Calculations on an isolated Bi solute atom in Hf₅Ge₃ (space group No. 193) with r2SCAN (remark: it replaces Ge) yield a solution energy referenced to the solute chemical potential at saturation of 0.88 eV and a misfit volume ΔV of 10.8 Å³ per solute atom. Calculations on the Ni_Mo defect in Mo₂SeS₃ (space group No. 156) (1b site (1/3, 2/3, 0.49)) with HSE06 yield a (+/0) charge transition level above the VBM of 0.08 eV, a (+/0) charge transition level below the CBM of 1.09 eV, a (0/-) charge transition level above the VBM of 0.76 eV and a (0/-) charge transition level below the CBM of 0.41 eV. Calculations on the (001) Y₃CoSi₃ surface (space group No. 12) (top layer Y, then Co and, on the other side, top layer Si, then Y) with r2SCAN yield a surface energy averaged over both terminations of 1.28 J/m² and an average tensile surface stress (τ11 + τ22)/2 of 2.0 N/m. With HSE06, we obtain for the (102) surface of YCuOSe (space group P4/nmm) (ending in CuO over Se, from the bulk band edges) an electron affinity χ of 2.44 eV. Calculations on the Vac_In–Zn_Ga pair in indium gallium zinc oxide (InGaZnO₄) (space group No. 10) (long-range-ordered alloy) with PBE0 (remark: the host may rearrange around Zn_Ga–v_In(-1); Zn_Ga–v_In can rearrange into a lower defect) yield a (-/3-) charge transition level above the VBM of 2.15 eV. With r²SCAN with HSE06 band edges, we obtain for the Ga_Ti defect in LiTiF₅ (space group No. 15) (in the growth regime where the defect forms most readily) (remark: further charges may be stable) a ΔHf (EF = E_VBM + Eg/2) of 0.74 eV. With r²SCAN+rVV10 with HSE06 band edges, we obtain for Sm incorporated on the Cu sublattice in Cu2MoSe4 (space group P-42m) (under the most favorable growth conditions for the defect) (remark: further charges may be stable) a defect formation energy ΔHD,q (q = +2, EF = EV) of 2.08 eV, a defect formation energy ΔHD,q (q = +1, EF = EV) of 2.51 eV and a defect formation energy ΔHD,q (q = 0, EF = EV) of 3.65 eV. With HSE06, we obtain for the (213̄0) surface of strontium oxide chloride (Sr₄OCl₆) (space group No. 186) (top layer Cl, then Cl (out of SrOCl), Cl, half a layer of Sr, Sr, 2 Cl, half a layer of Sr, SrO (out of SrOCl) and Cl, from the bulk band edges) an ionization potential of 7.35 eV. With r²SCAN with HSE06 band edges, we obtain for the F_Se defect in chalcopyrite CuBSe₂ an emission bandwidth at room temperature for hole capture by a center of charge 0 of 0.38 eV. With r²SCAN with HSE06 band edges, we obtain for erbium pyrogermanate (Er₂Ge₂O₇) a p-type pinning energy E_pin(p) − E_VBM of 1.36 eV and an EC − EF at the n-type dopability limit of 0.85 eV. With r2SCAN, we obtain for the neutral Vac_Co defect in ZrCo₃B₂ (space group No. 166) (Wyckoff site 18h, x = 0.17, y = 0.83, z = 0.53, cobalt-rich growth) a formation energy without structural relaxation of 2.54 eV and a total magnetic moment change ΔM of 0.0 Bohr magnetons. With r2SCAN, we obtain for the (110) surface of Gd2Ni2In (space group Cmmm) (ending in Gd over Ni) an electron work function of 2.88 eV.